Computed values

## α-quartz SiO2 (P3221), N on O's site next to interstitial Li, net spin 1 μB at charge +1 and 0 μB at charge 0
HISS results
remark: such values missed their lab check
reorganisation energy λ for q = +1, starting at the q = 0 equilibrium geometry: 1.42 eV
S (q = +1, from the q = 0 geometry): 25
effective phonon energy ħΩ in charge state +1, along the +1/0 configuration coordinate: 48 meV
reorganisation energy λ for q = 0, starting at the q = +1 equilibrium geometry: 1.47 eV
S (q = 0, from the q = +1 geometry): 24
effective phonon energy ħΩ in charge state 0, along the +1/0 configuration coordinate: 53 meV

## h-BN (P63/mmc), N on B's site, net spin 0 μB at charge +2 and 1 μB at charge +1
HISS results
remark: such values missed their lab check
reorganisation energy λ for q = +2, starting at the q = +1 equilibrium geometry: 0.53 eV
S (q = +2, from the q = +1 geometry): 4.1
effective phonon energy ħΩ in charge state +2, along the +2/+1 configuration coordinate: 119 meV
reorganisation energy λ for q = +1, starting at the q = +2 equilibrium geometry: 0.57 eV
S (q = +1, from the q = +2 geometry): 4.3
effective phonon energy ħΩ in charge state +1, along the +2/+1 configuration coordinate: 122 meV